Al₀.₂₅Ga₀.₇₅N capped with Si₃N₄ on its polar surfaces, N atom (bonded to 1 H at 1.02 Å and 2 Si at 1.77 to 1.80 Å; 1.8 Å into the amorphous Si3N4 from the interface at the N face (000-1) of Al0.25Ga0.75N) in a stack | PBEsol ΔSCF on HSE06 geometries (remark: atoms' shifts narrowly missed their lab check; one small model of the interface; includes this model's interface dipole) | N 1s core-level shift with respect to the mean binding energy in the Al₀.₂₅Ga₀.₇₅N interior 0.74 eV | initial-state N 1s CLS (vs. Al₀.₂₅Ga₀.₇₅N interior average) 0.01 eV | final-state term of ΔE_B(N 1s) relative to the mean line in the Al₀.₂₅Ga₀.₇₅N interior 0.73 eV
AlN(0001) surface with 3/4 of the topmost Al atoms terminated by OH and the remaining 1/4 by H₂O, surface N atom (bonded to 4 Al; 2.4 Å below the surface's top heavy atom; one of 12 alike) | HSE06 ΔSCF on r2SCAN+rVV10 geometries (remark: its lab check passed, but had no case like this; the slab has an unscreened polarization field; the surface is metastable, as it has a lower form; the slab's own field lowers the top's lines by roughly 0.55 eV against the substrate's) | XPS chemical shift of N 1s from the substrate component -0.16 eV
beta-Si3N4 (P63/m), interstitial Si, charge -2, atom: N with 3 Si at 1.67 to 1.79 Å, 2.9 Å from the defect | HSE06 ΔSCF on r2SCAN geometries (remark: such values missed their lab check) | N 1s core-level shift relative to the same site in the perfect crystal -2.24 eV | N 1s core-level binding energy shift relative to the average over N sites in the perfect crystal -2.14 eV
adsorbate-free Cu(111), N atom (bonded to 2 H and C, and to Cu of the surface; one of 2 alike) of intact adsorbed ethylenediamine, coverage 1.14 per nm² | PBEsol ΔSCF on r2SCAN+rVV10 geometries (remark: not checked against measurements) | core-level N 1s binding-energy shift (relative to N bonded to 2 H and C in gaseous ethylenediamine, 1.47 Å from its heavy neighbour, after adding the adsorbate-free surface's work function) -0.19 eV
(101) surface of α-cristobalite SiO₂ with a single-silanol density of 4.9 nm⁻², N atom (in C3H9AlNO; bonded to 2 H and Al; accepting an H bond from O) of the adsorbed product of the step O-AlMe(OiPr)* + NH3 → O-Al(NH2)(OiPr)* + CH4 (earlier: AlMe2(OiPr) monomer binds at O-H and loses Me as CH4), coverage 0.61 per nm² | PBEsol ΔSCF on r2SCAN+rVV10 geometries (remark: not checked against measurements; the product may have lower forms) | N 1s chemical shift referenced to the nitrogen atom bonded to 3 H in the free NH₃ molecule -1.45 eV
bare RuAl(110) surface, N atom (bonded to H and 2 Si) of intact adsorbed SiMe3(NHSiMe3), coverage 1.00 per nm² | r2SCAN ΔSCF on r2SCAN+rVV10 geometries (remark: not checked against measurements; at best metastable, as a reacted form is lower) | core-level N 1s binding-energy shift (relative to N bonded to H and 2 Si in gaseous SiMe3(NHSiMe3), after adding the adsorbate-free surface's work function) -0.58 eV | initial-state part of the N 1s shift (relative to N bonded to H and 2 Si in gaseous SiMe3(NHSiMe3), after adding the adsorbate-free surface's work function) 1.06 eV | final-state (screening) part of the N 1s shift (relative to N bonded to H and 2 Si in gaseous SiMe3(NHSiMe3), after adding the adsorbate-free surface's work function) -1.64 eV
m-HfO₂, N at an interstitial site (Nᵢ), charge +1, atom: N with 2 O at 1.47 to 1.52 Å and 2 Hf at 2.16 to 2.45 Å, part of the defect | HSE06 ΔSCF on r2SCAN geometries (remark: such values missed their lab check) | N 1s core-level shift with respect to N_O in the -1 charge state 5.70 eV
hexagonal GaN, Ge–N defect pair (Ge_Ga–Nᵢ), charge 0, atom: N with 1 Ge at 1.90 Å and 3 Ga at 1.98 to 1.99 Å, 1.9 Å from the defect | HSE06 ΔSCF on r2SCAN geometries (remark: such values missed their lab check) | change in nitrogen 1s binding energy from its perfect-crystal value 0.52 eV
adsorbate-free W(110), N atom (in C4H12N2Sn; bonded to 2 C and Sn) of reacted Sn(NMe2)4 (split into C4H12N2Sn (on W) and 2 × C2H6N (on W)), coverage 0.88 per nm² | PBEsol ΔSCF on r2SCAN+rVV10 geometries (remark: not checked against measurements; other products may be lower; the hole is probably overscreened in this small cell; a charge-transfer final state, so the main line may lie higher) | Fermi-referenced nitrogen 1s binding energy plus the adsorbate-free surface's work function, minus the 1s binding energy of nitrogen bonded to 2 C and Sn in gaseous Sn(NMe2)4 -0.58 eV
diamond cubic Si (Fd3̄m), N–O defect pair (N_Si–Oᵢ), charge -1, atom: N with 3 Si at 1.78 to 1.84 Å, part of the defect | r2SCAN ΔSCF (remark: such values missed their lab check; one k-point can split like atoms by about 0.3 eV) | N 1s core-level shift with respect to N_Si in the -1 charge state -0.04 eV | initial-state component of the N 1s XPS chemical shift, referenced to nitrogen substituting for silicon in the -1 charge state -0.18 eV | final-state component of the N 1s CLS (vs. N_Si with q = -1) 0.14 eV
bare Rh(111), N atom (in C4H12N2Si; bonded to 2 C and Si) of reacted SiH2(NMe2)2 (split into C4H12N2Si (on Rh) and 2 × H (on Rh)), coverage 1.01 per nm² | RPBE ΔSCF on r2SCAN+rVV10 geometries (remark: not checked against measurements; other products may be lower) | core-level N 1s binding-energy shift (relative to N bonded to 2 C and Si in gaseous SiH2(NMe2)2, after adding the adsorbate-free surface's work function) -0.58 eV
adsorbate-free Ru(0001), N atom (bonded to 2 H and C, and to Ru of the surface) of intact adsorbed tBuNH2, coverage 0.99 per nm² | r2SCAN ΔSCF on r2SCAN+rVV10 geometries (remark: not checked against measurements) | core-level N 1s binding-energy shift (relative to N bonded to 2 H and C in gaseous tBuNH2, after adding the adsorbate-free surface's work function) 0.05 eV | initial-state part of the N 1s shift (relative to N bonded to 2 H and C in gaseous tBuNH2, after adding the adsorbate-free surface's work function) 3.11 eV | final-state (screening) part of the N 1s shift (relative to N bonded to 2 H and C in gaseous tBuNH2, after adding the adsorbate-free surface's work function) -3.06 eV
SiO₂-covered Si₃N₄ (model 2), N atom (bonded to 1 H at 1.01 Å and 2 Si at 1.69 to 1.71 Å; 1.0 Å into the amorphous Si3N4 from the interface) in a stack | PBEsol ΔSCF on HSE06 geometries (remark: atoms' shifts narrowly missed their lab check; one small model of the interface) | N 1s chemical shift from the average binding energy in the bulk-like region of the amorphous Si₃N₄ 0.57 eV | N 1s BE shift due to initial-state effects, relative to the average BE inside the a-Si₃N₄ layer -0.02 eV | screening contribution to the N 1s binding energy shift relative to the average in the amorphous Si₃N₄ interior 0.59 eV
Si3N4 on Si(001), N atom (bonded to 3 Si at 1.76 to 1.79 Å; 4.3 Å into the amorphous Si3N4 from the interface) in a stack | PBEsol ΔSCF on HSE06 geometries (remark: atoms' shifts narrowly missed their lab check; one small model of the interface) | N 1s chemical shift from the average binding energy in the bulk-like region of the amorphous Si₃N₄ 0.35 eV | N 1s BE shift due to initial-state effects, relative to the average BE inside the a-Si₃N₄ layer 0.42 eV | screening contribution to the N 1s binding energy shift relative to the average in the amorphous Si₃N₄ interior -0.07 eV
bare NiAl(110) surface, N atom (bonded to 2 H and C, and to Al of the surface) of intact adsorbed MeNH2, coverage 1.08 per nm² | RPBE ΔSCF on r2SCAN+rVV10 geometries (remark: not checked against measurements) | core-level N 1s binding-energy shift (relative to N bonded to 2 H and C in gaseous MeNH2, after adding the adsorbate-free surface's work function) -0.14 eV
bare monoclinic-phase ZrO₂ (1̄11) substrate, N atom (bonded to 2 C and Hf, and to Zr of the surface; one of 2 alike) of intact adsorbed Hf(NEtMe)4, coverage 0.75 per nm² | PBEsol ΔSCF on r2SCAN+rVV10 geometries (remark: not checked against measurements) | XPS chemical shift of N 1s referenced to N bonded to 2 C and one Hf in TEMAHf vapor -0.19 eV
corundum (Al₂O₃), Cl–N defect pair (Cl_O–N_O), charge 0, atom: N with 4 Al at 1.83 to 1.92 Å, part of the defect | r2SCAN ΔSCF (remark: such values missed their lab check) | N 1s core-level shift with respect to N_O in the -1 charge state 0.60 eV | initial-state component of the N 1s XPS chemical shift, referenced to nitrogen substituting for oxygen in the -1 charge state 0.72 eV | final-state component of the N 1s CLS (vs. N_O with q = -1) -0.12 eV
Si₄O₅N₂/Si(001) interface, N atom (bonded to 1 H at 1.03 Å and 3 Si at 1.78 to 1.84 Å; bonded to the added H; 4.0 Å into the amorphous Si4O5N2 from the interface) at interstitial H (charge +1; 4.9 Å into the amorphous Si4O5N2 from the interface) in a stack | r2SCAN ΔSCF on HSE06 geometries (remark: atoms' shifts narrowly missed their lab check; one small model of the interface) | N 1s binding energy shift relative to the average inside the defect-free amorphous Si₄O₅N₂ 3.26 eV
clean surface of InGaZnO₄ in the amorphous phase, N atom (bonded to 2 C and Si, and to Zn of the surface) of intact adsorbed SiMe3(NMe2), coverage 0.86 per nm² | r2SCAN ΔSCF on r2SCAN+rVV10 geometries (remark: not checked against measurements; one small patch, and a learned potential made the glass) | N 1s binding energy shift vs. N bound to 2 C and Si in gas-phase DMATMS 1.60 eV | initial-state component of the N 1s chemical shift with respect to N with one Si and 2 C neighbours in N,N-dimethyltrimethylsilylamine vapour 3.05 eV | final-state contribution to the N 1s core-level shift relative to N bonded to 2 C and Si in gas-phase SiMe3(NMe2) -1.45 eV
4H-SiC (P6₃mc), N–vacancy defect pair (N_C–Vac_C), 4H polytype, charge +1, on the C site with 4 Si at 1.89 Å and the C site with 4 Si at 1.88 to 1.90 Å, atom: N with 4 Si at 1.88 to 1.90 Å, part of the defect | HSE06 ΔSCF on r2SCAN geometries (remark: such values missed their lab check) | N 1s core-level shift with respect to N_C in the +1 charge state -0.22 eV
adsorbate-free Ir(111), N atom (in N2; bonded to N, and to Ir of the surface) of reacted N2O (split into N2 (on Ir) and O (on Ir)), coverage 0.98 per nm² | r2SCAN ΔSCF on r2SCAN+rVV10 geometries (remark: not checked against measurements; other products may be lower) | core-level N 1s binding-energy shift (relative to N bonded to N and O in gaseous N2O, after adding the adsorbate-free surface's work function) -6.39 eV | initial-state part of the N 1s shift (relative to N bonded to N and O in gaseous N2O, after adding the adsorbate-free surface's work function) -1.80 eV | final-state (screening) part of the N 1s shift (relative to N bonded to N and O in gaseous N2O, after adding the adsorbate-free surface's work function) -4.59 eV
tungstenite (WS₂) (P6₃/mmc), Cl–N defect pair (Cl_S–N_S), 2H polytype, at the measured lattice, charge 0, atom: N with 3 W at 2.00 to 2.01 Å, part of the defect | r2SCAN ΔSCF (remark: such values missed their lab check) | N 1s core-level shift with respect to N_S in the -1 charge state 0.71 eV | initial-state component of the N 1s XPS chemical shift, referenced to nitrogen substituting for sulfur in the -1 charge state 0.68 eV | final-state component of the N 1s CLS (vs. N_S with q = -1) 0.03 eV
non-crystalline Al₂O₃ layer over a non-crystalline Si₃N₄ underlayer, N atom (bonded to 4 Si at 1.82 to 1.94 Å; 4.4 Å into the amorphous Si3N4 from the interface) in a stack | PBEsol ΔSCF on HSE06 geometries (remark: atoms' shifts narrowly missed their lab check; one small model of the interface) | N 1s chemical shift from the average binding energy in the bulk-like region of the amorphous Si₃N₄ 0.71 eV | N 1s BE shift due to initial-state effects, relative to the average BE inside the a-Si₃N₄ layer 1.18 eV | screening contribution to the N 1s binding energy shift relative to the average in the amorphous Si₃N₄ interior -0.47 eV
bare InP(110) surface, N atom (in C2H6N; bonded to 2 C, and to In of the surface) of the adsorbed product of the step Hf(NMe2)4 → Hf(NMe2)3* + NMe2*, coverage 0.68 per nm² | r2SCAN ΔSCF on r2SCAN+rVV10 geometries (remark: not checked against measurements; the product may have lower forms) | core-level shift (CLS) of N 1s referenced to the N atom with 2 C and one Hf as nearest neighbors in an isolated Hf(NMe2)4 molecule -1.11 eV | initial-state contribution to the N 1s core-level shift relative to N bonded to 2 C and Hf in gas-phase Hf(NMe2)4 0.56 eV | N 1s BE shift, final-state part (ref. N bonded to 2 C and Hf in TDMAH gas) -1.67 eV
zinc-blende GaAs (F-43m), N on As's site next to a vacancy of As, charge -1, atom: N with 4 Ga at 2.04 to 2.11 Å, part of the defect | HSE06 ΔSCF on r2SCAN geometries (remark: such values missed their lab check; one k-point can split like atoms by about 0.3 eV) | N 1s core-level shift with respect to N_As in the 0 charge state -0.44 eV
cubic Y₂O₃, N–vacancy defect pair (N_O–Vac_O), charge -1, atom: N with 4 Y at 2.22 to 2.31 Å, part of the defect | r2SCAN ΔSCF (remark: such values missed their lab check) | N 1s core-level shift with respect to N_O in the -1 charge state 0.03 eV | initial-state component of the N 1s XPS chemical shift, referenced to nitrogen substituting for oxygen in the -1 charge state 0.12 eV | final-state component of the N 1s CLS (vs. N_O with q = -1) -0.09 eV
ZnO(101̄0) (wurtzite, clean surface), N atom (in C6H18HfN3; bonded to 2 C and Hf, and to Zn of the surface; one of 2 alike) of the adsorbed product of the step Hf(NMe2)4 → Hf(NMe2)3* + NMe2*, coverage 0.75 per nm² | PBEsol ΔSCF on r2SCAN+rVV10 geometries (remark: not checked against measurements; the product may have lower forms) | core-level shift (CLS) of N 1s referenced to the N atom with 2 C and one Hf as nearest neighbors in an isolated Hf(NMe2)4 molecule 0.60 eV
(111)-oriented TiN with O on every N site of the next growth layer and H attached to one of every three such O atoms, N atom (in C7H18NSi, which has no bond to the surface; bonded to H, 2 C and Si; donating an H bond to O) of reacted trimethyl(pyrrolidino)silane (turned into C7H18NSi (with H from the slab, with no bond to the surface)), coverage 1.08 per nm² | PBEsol ΔSCF on r2SCAN+rVV10 geometries (remark: not checked against measurements; an idealized termination; other products may be lower; the hole is probably overscreened in this small cell; a charge-transfer final state, so the main line may lie higher) | core-level N 1s binding-energy shift (relative to N bonded to 2 C and Si in gaseous SiMe3(NC4H8), after adding the adsorbate-free surface's work function) 1.88 eV
Si-terminated bare CoSi₂(111) surface (outermost trilayer Si-Co-Si), N atom (bonded to 2 C and Si, and to Si of the surface) of intact adsorbed SiH3(NEt2), coverage 0.91 per nm² | r2SCAN ΔSCF on r2SCAN+rVV10 geometries (remark: not checked against measurements; at best metastable, as a reacted form is lower) | core-level N 1s binding-energy shift (relative to N bonded to 2 C and Si in gaseous SiH3(NEt2), after adding the adsorbate-free surface's work function) 0.83 eV | initial-state part of the N 1s shift (relative to N bonded to 2 C and Si in gaseous SiH3(NEt2), after adding the adsorbate-free surface's work function) 3.45 eV | final-state (screening) part of the N 1s shift (relative to N bonded to 2 C and Si in gaseous SiH3(NEt2), after adding the adsorbate-free surface's work function) -2.62 eV
half-monolayer (2×1) phase of O in triply coordinated sites on Mo(110), N atom (in N2; bonded to N, and to Mo of the surface) of reacted N2O (split into N2 (on Mo) and O (on Mo)), coverage 0.89 per nm² | RPBE ΔSCF on r2SCAN+rVV10 geometries (remark: not checked against measurements; other products may be lower) | ΔBE(N 1s) relative to N-bonded N in N₂O gas, after adding the adsorbate-free surface work function Φ -3.32 eV
bare MgO(100), N atom (bonded to 2 C and Hf, and to Mg of the surface; N-C 1.46 Å, N-Hf 2.07 Å, N-surface Mg 2.42 Å) of intact adsorbed Hf(NMe2)4, coverage 0.71 per nm² | PBEsol ΔSCF on r2SCAN+rVV10 geometries (remark: not checked against measurements) | core-level shift (CLS) of N 1s referenced to the N atom with 2 C and one Hf as nearest neighbors in an isolated Hf(NMe2)4 molecule -0.19 eV